With r²SCAN+rVV10, we obtain for the band of the Hf-O stretch of OH bonded to Hf (the 3rd highest in wavenumber of 3 such; 2 modes per cell) at the reacting site before the step Hf-O-H* + ZrCl4 → Hf-O-ZrCl3* + HCl (earlier: HfCl4 binds at O-H and loses Cl as HCl, then H2O replaces the grafted group's Cl with OH, releasing HCl (three times)) on (101) surface of α-cristobalite SiO2 with 4.9 Q³ silanols/nm² (computational cell 1.6 nm² in area) (remark: not checked against measurements) an IR intensity per cell from the dynamic dipole normal to the surface of 14 km/mol.